Simulation summary

Ag2SnTe2Se (Cmc21, orthorhombic) | r²SCANh | calculated E_gap 0.6 eV
La3CO2 (Immm), neutral O vacancy | r2SCAN | total magnetic moment change ΔM upon vacancy formation 0.00 μB
Ag7Mg(P2O7)4 (C2, monoclinic) | r2SCAN | G-modulus 33 GPa | modulus of elasticity in tension 88 GPa
Hf36CuSi17C18 (P-6m2, hexagonal) | r2SCAN | magnetic moment per atom 0.0 μB/atom
ZrMo2O8 (P-3m1, trigonal) | r2SCAN | density 3.71 g/cc | signed distance to the hull of all other phases (positive above) 6 meV per atom | cohesive energy Ec 6.14 eV per atom; vs lab value: ZrMo2O8 (phase not stated): density 3.9 g/cm³
Zn2GeSe4 (I-42m, tetragonal) | HSE06 | mean atomic volume 25 Å3/atom
PbSb2O6 (P-31m, trigonal), (0001) surface | r2SCAN | valence band maximum below the vacuum level 6.0 eV
RbLiSe (P4/nmm, tetragonal) | r2SCAN | density 3.57 g/cc | signed distance to the hull of all other phases (positive above) -39 meV per atom | cohesive energy Ec 3.00 eV per atom
Nowotny–Juza LiZnAs, (211) surface | r2SCAN | E_surf 0.8 J m-2
alpha-GeTe (R3m) | HSE06 | calculated smallest direct band-gap energy Eg,dir 1.07 eV
Be8Si8BSb15 (C2) | PBEsol | bulk modulus 63 GPa
La3SbSe6 (Cmc21, orthorhombic) | an optimally tuned hybrid (PBE-based) | tuned fraction of short-range exact exchange 34.7 % | ⟨r²⟩ − ⟨r⟩² of the Wannier function used for tuning 2.91 Å²
hexagonal ZnTiO3, (0001) surface | band alignment (HSE06, as a correction to r²SCAN+rVV10) | CBM energy above the H⁺/H₂ level at pH 7 (HSE06) 1.48 eV | HSE06 driving force for water oxidation at pH 7 2.07 eV | min(HER margin, OER margin) at pH = 7 (HSE06, most stable surface) 1.48 eV
LaMgGeSi (I41/amd, tetragonal), compare: mixture | LDA against the same mixture relaxed again | energy above the competing phase assemblage in the local-density approximation -41 meV per atom
ZrRhGe (Pnma, orthorhombic), (201) surface | r2SCAN | vacuum work function 4.0 eV
NiGeTeO6 (P42nm, tetragonal) | r2SCAN | calculated smallest direct band-gap energy Eg,dir 1.09 eV